reaction Mo((CH3)3CN)2(N(CH3)2)2* → Mo(CH3C(CH2)(CH3)N)((CH3)3CN)(N(CH3)2)2* + H* on Mo/Si-terminated tetragonal MoSi2(110) by harmonic transition-state theory on RPBE//rev-vdW-DF2 → log10 of the reverse rate constant in s⁻¹ at 300 °C, per site at unit coverages 6.3, base-10 logarithm of the reactive sticking coefficient at 300 °C -25.2
AlH(CH3)2I* → AlH(CH3)2* + I* step on a θ-CuAl2(101) slab with mixed Al/Cu termination by harmonic transition-state theory on r2SCAN+rVV10//rev-vdW-DF2 (remark: the same calculation in rev-vdW-DF2 missed its lab check on barriers; the barrier may be far too high, as the path may not begin at the reactant's lowest pose) → log10 of the reverse rate constant in s⁻¹ at 300 °C, per site at unit coverages 7.7
SiH3Cl* → SiH3* + Cl* on a RuSi(110) slab (CsCl type, Ru/Si-terminated) with a preadsorbed F coverage of 12.3 nm⁻², simulation cell of 0.97 nm² in the surface plane by harmonic transition-state theory on r2SCAN+rVV10//rev-vdW-DF2 (remark: the same calculation in rev-vdW-DF2 missed its lab check on clean surfaces' barriers; the surface itself rearranges; the layer rearranges into a lower form than its reference; the layer has a lower arrangement that the search missed; the barrier may be far too high, as the path may not begin at the reactant's lowest pose; counts from the reactant's rearranged layer; the top may be too high, as its layer is in a higher form than the reactant's; may include a further rebuilding of the surface; only an estimate, as no saddle converged) → log10 of the reverse rate constant in s⁻¹ at 300 °C, per site at unit coverages -0.9
reaction Si3H8* → SiH3SiH2* + SiH3* on Si-terminated C54-TiSi2(111) precovered with 4.4 CH3CH(CH3)O per nm², simulation cell of 1.36 nm² in the surface plane by harmonic transition-state theory on r2SCAN+rVV10//rev-vdW-DF2 (remark: the same calculation in rev-vdW-DF2 missed its lab check on clean surfaces' barriers; the surface itself rearranges; the layer rearranges into a higher form than its reference, and a lower one may exist; an adsorbed state may be short-lived; the layer has a lower arrangement that the search missed; the saddle has no imaginary mode on a rigid slab; counts from the reactant's rearranged layer; the top may be too high, as its layer is in a higher form than the reactant's; the search may have missed a lower arrangement of the layer) → log10 of the reverse rate constant in s⁻¹ at 300 °C, per site at unit coverages 3.1
transfer of one chlorine atom from NiCl2* to the surface, leaving NiCl*, on Al/Ni-terminated NiAl(110) at an initial coverage of 12.8 Al* per nm², simulation cell of 0.94 nm² in the surface plane by harmonic transition-state theory on rev-vdW-DF2 (remark: this method missed its lab check on clean surfaces' barriers; the surface itself rearranges) → log10 of the reverse rate constant in s⁻¹ at 300 °C, per site at unit coverages 7.7
the reaction MoCp2Cl2* + AlH2* → MoCp2Cl* + AlH2Cl* on Mo(110) by harmonic transition-state theory on r2SCAN+rVV10//rev-vdW-DF2 (remark: the same calculation in rev-vdW-DF2 missed its lab check on barriers; an adsorbate's ring lies on the surface, and has nearly left its metal; the path may rise further; the barrier may be far too high, as the path may not begin at the reactant's lowest pose; only an estimate, as no saddle converged) → log10 of the reverse rate constant in s⁻¹ at 300 °C, per site at unit coverages -22.7
reaction Co(acac)3* → Co(acac)2* + acac* on Si-terminated CoSi2(111) precovered with 4.0 Si per nm², 1.49 nm² cell, acac: acetylacetonate by harmonic transition-state theory on RPBE//rev-vdW-DF2 (remark: the surface itself rearranges; DFT didn't follow the whole path) → log10 of the reverse rate constant in s⁻¹ at 300 °C, per site at unit coverages 3.9
SiH3CH3* → SiH2CH3* + H* elementary reaction on Si-terminated MnP-type RhSi ((011) facet, axes b < a < c) with an Rh precoverage of 20.2 per nm², simulation cell of 1.58 nm² in the surface plane by harmonic transition-state theory on optB88-vdW//rev-vdW-DF2 (remark: the same calculation in rev-vdW-DF2 missed its lab check on clean surfaces' barriers; the saddle has no imaginary mode on a rigid slab; the saddle is mainly another motion than the bond's breaking; further bonds break past the saddle) → log10 of the reverse rate constant in s⁻¹ at 300 °C, per site at unit coverages -4.5, base-10 logarithm of the reactive sticking coefficient at 300 °C 0.0
breakdown of W(C6H6)2 already adsorbed on tungsten (110) into W(C6H6)* and C6H6* by harmonic transition-state theory on optB88-vdW//rev-vdW-DF2 (remark: the same calculation in rev-vdW-DF2 missed its lab check on barriers; an adsorbate's ring lies on the surface, and has nearly left its metal; the path may rise further; only an estimate, as no saddle converged) → log10 of the reverse rate constant in s⁻¹ at 300 °C, per site at unit coverages -31.6
CHC* → C2* + H* on Si/Ti-terminated Ti5Si3(0001) by harmonic transition-state theory on RPBE//rev-vdW-DF2 (remark: the program warned about an electronic state; an adsorbed atom has sunk below the surface) → log10 of the reverse rate constant in s⁻¹ at 300 °C, per site at unit coverages -7.5
conversion of surface-bound Si2H6 to surface-bound SiH3SiH2 and one H adatom on Rh(211) with acac preadsorbed at an areal density of 1.7 nm⁻², 1.78 nm² cell, acac: acetylacetonate by harmonic transition-state theory on optB88-vdW//rev-vdW-DF2 (remark: the same calculation in rev-vdW-DF2 missed its lab check on clean surfaces' barriers; only an estimate, as no saddle converged) → log10 of the reverse rate constant in s⁻¹ at 300 °C, per site at unit coverages -19.7, base-10 logarithm of the reaction probability per incident gas molecule at 300 °C, if not blocked by the layer -16.0
SiC_ad → C_ad + Si_ad on Al/Co-terminated CoAl(110) by harmonic transition-state theory on optB88-vdW//rev-vdW-DF2 (remark: the same calculation in rev-vdW-DF2 missed its lab check on barriers) → log10 of the reverse rate constant in s⁻¹ at 300 °C, per site at unit coverages 3.4